First-principles data

With TM, we obtain for Ruddlesden–Popper K₃Cd₂F₇ an effective mass of electrons of 0.52 m0.
Calculations on tetragonal Li₅PO (P4/mmm) with vdW-DF3-opt2 yield an effective mass of electrons of 0.48 m0.
With r²SCAN, we obtain for orthorhombic gold mercury indium sulfide AuHg₂InS₄ (Pmn2₁) an effective mass of electrons of 0.31 m0.
Calculations on tetragonal magnesium zirconium oxide MgZrO₃ (P4mm) with GGA-PBEsol yield an effective mass of electrons of 0.43 m0.
With LDA, we obtain for tetragonal lithium silver aluminum selenide LiAgAl₂Se₄ (I4̄2m) an effective mass of electrons of 0.18 m0.
Calculations on rhombohedral ZnAs₂Te (R3m) with r2SCAN+D4 (remark: doubtful) yield an effective mass of electrons of 0.22 m0.
With r²SCAN, we obtain for monoclinic C₁₄H₈O₂ (P2₁/c) (pressure: 1.5 GPa) an effective mass of electrons of 2.48 m0.
Calculations on hexagonal OsO₂F₄ (P6₁) (biaxially strained by +1% in the (0001) plane) with LDA yield an effective mass of electrons of 2.61 m0.
With r²SCAN, we obtain for monoclinic lithium lutetium niobium oxide LiLu₂NbO₆ (P2₁/c) (biaxially strained by +0.8% in the (010) plane) an effective mass of electrons of 1.39 m0.
With r²SCAN, we obtain for monoclinic barium calcium aluminum oxide BaCaAl₂O₅ (Cm) (with the lattice vectors of SrCaAl₂O₅) an effective mass of electrons of 0.56 m0.
With HSE06+D3, we obtain for HfS3 (P21/m) (+3% uniaxial strain along [100]) an effective mass of electrons of 0.58 m0.
Calculations on orthorhombic ordered Ba₀.₇₅Sr₀.₂₅O (Amm2) with LDA yield an effective mass of electrons of 0.43 m0.
Calculations on monoclinic tin tantalum oxide Sn₂Ta₂O₇ (C2/m) (biaxially strained by +3% in the (001) plane) with GGA-PBEsol yield an effective mass of electrons of 1.05 m0.
Calculations on tetragonal Pb₂ZrO₂Se₂ (I4/mmm) with r²SCAN yield an effective mass of electrons of 0.30 m0.
Calculations on SiBr3At (Pmn21) with r2SCAN+D3(BJ) yield an effective mass of electrons of 0.80 m0.
Calculations on monoclinic C₆H₄BBrO₂ (C2/c) with TASK yield an effective mass of electrons of 2.71 m0.
With TM, we obtain for monoclinic cesium indium arsenide CsInAs (C2/m) an effective mass of electrons of 0.34 m0.
With LDA, we obtain for 15R-ZnS (R3m) (+3% biaxial strain in the (0001) plane) an effective mass of electrons of 0.16 m0. Experiment gives unstrained ZnS (phase not stated) an electron mass of 0.27 m_e (300 K, zincblende and wurtzite not distinguished).
With AM05, we obtain for orthorhombic ZnInGaSnN₄ (Aem2) (Cm atomic arrangement with 100% mixed pairs) an effective mass of electrons of 0.05 m0.
With r²SCAN, we obtain for orthorhombic ordered Ba₁.₅Sr₀.₅SnO₄ (Amm2) an effective mass of electrons of 0.39 m0.
With GGA-PBEsol, we obtain for orthorhombic barium zirconium oxide BaZr₄O₉ (Pmmn) (with the lattice vectors of BaTi₄O₉) an effective mass of electrons of 1.08 m0.
With GGA-PBEsol, we obtain for trigonal InAl₂P₂As (P3m1) an effective mass of electrons of 0.42 m0.
With GGA-PBEsol, we obtain for Ca2WSeO8 (P2/c) (+0.75% uniaxial strain along [100]) an effective mass of electrons of 1.07 m0.
With WC, we obtain for monoclinic mercury thallium lead bromide HgTl₂PbBr₄ (C2/m) (-1.5% biaxial strain parallel to (100), zero out-of-plane strain) an effective mass of electrons of 0.29 m0.
With GGA-PBEsol, we obtain for trigonal radium bismuth oxide RaBi₂O₆ (P3̄1m) (with the lattice vectors of RaSb₂O₆) an effective mass of electrons of 0.39 m0.
With GGA-PBEsol, we obtain for monoclinic BaGe₂O₅ (C2/m) an effective mass of electrons of 0.34 m0.
Calculations on orthorhombic yttrium aluminum gallium nitride YAl₂GaN₄ (Cmmm) with revTPSS yield an effective mass of electrons of 0.23 m0.
With HSE06+D3(BJ), we obtain for orthorhombic SiCl₂F₃I (Cmce) (pressure: 2 GPa) an effective mass of electrons of 1.29 m0.
Calculations on orthorhombic Na₃PSe₄ (Pmn2₁) with r²SCAN yield an effective mass of electrons of 0.49 m0.
With r²SCAN, we obtain for monoclinic palladium tin selenide PdSnSe₃ (C2/m) an effective mass of electrons of 0.32 m0.
With GGA-PBEsol, we obtain for cubic potassium barium phosphide KBaP (F4̄3m) (biaxially strained by -2.4% in the (110) plane) an effective mass of electrons of 0.26 m0.
With GGA-PBEsol, we obtain for tetragonal K₂MnCl₄Br₂ (I4/mmm) (+2.4% uniaxial deformation along [001]) an effective mass of electrons of 0.69 m0.